Q: What does r2SCAN+U give for CaCo(TeO$_3$)$_2$ in P2$_1$/c?
A: The net spin moment is 0.00 Bohr magnetons per atom.

Task: estimate the HSE06 result for lithium niobate-type ZnGeO$_3$.
Answer: formation energy per atom -1.57 eV per atom

Task: estimate the r²SCAN result for TlSbF4 in P21/c.
Answer: calculated density 6.26 g/cm^3, energy relative to competing phases 0 meV atom⁻¹ and cohesive energy 3.69 eV per atom

Q: What does r²SCAN give for Na$_2$RuP (sodium ruthenium phosphide) in P4/nmm?
A: The cell volume per atom is 22.2 Å³ per atom.

Q: What does PBE give for perovskite NdTiO$_2$N?
A: The calculated density is 6.51 g/cm^3 and the energy relative to competing phases is 93 meV atom⁻¹.

Task: estimate the r2SCAN+U result for FeCl3 in Fddd.
Answer: calculated density 2.79 g/cm^3 and energy relative to competing phases -77 meV atom⁻¹
In experiments on FeCl3 (molysite, R-3), the density is 2.9 g/cm³ (measured specific gravity).

Task: estimate the r²SCAN result for Na$_2$CoP$_2$O$_7$ in P$\bar{1}$.
Answer: cell volume per atom 11.5 Å³ per atom

Q: What does r2SCAN+rVV10 give for TlC$_7$F in P3?
A: The calculated density is 4.85 g/cm^3, the energy relative to competing phases is 29 meV atom⁻¹ and the cohesive energy is 6.75 eV per atom.

Task: estimate the r2SCANh result for K2NaGaH6 in Fm-3m.
Answer: cell volume per atom 13.0 Å³ per atom

Q: What does r²SCAN give for LaBiOSe$_2$ in P4/nmm?
A: The cell volume per atom is 25.3 Å³ per atom.

Task: estimate the the learned potential PET-MAD, at its own relaxed structure and not DFT's result for ThB3C2 in Amm2.
Answer: volume V after geometry optimisation with a machine-learned force field 10.81 Å³ per atom, ML-potential energy of formation for structures optimised with the same potential -0.114 eV per atom and MLIP energy above competing phases (MLIP-relaxed structures) 375 meV atom⁻¹

Q: What does r²SCAN give for Cu4O4F in C2/c?
A: The net spin moment is 0.00 Bohr magnetons per atom.

Task: estimate the r2SCAN+rVV10 result for Rb$_3$IrBr$_6$ (rubidium iridium bromide) in P2$_1$/c.
Answer: net spin moment 0.00 Bohr magnetons per atom

Q: What does r²SCAN give for chalcopyrite MgSnP$_2$?
A: The cell volume per atom is 25.0 Å³ per atom.

Task: estimate the r2SCAN+rVV10 result for RbLuOF$_2$ in P4/mmm.
Answer: cell volume per atom 16.5 Å³ per atom

Task: estimate the r2SCAN+U result for Li11Mn5SbO18 in C2.
Answer: formation energy per atom -2.15 eV per atom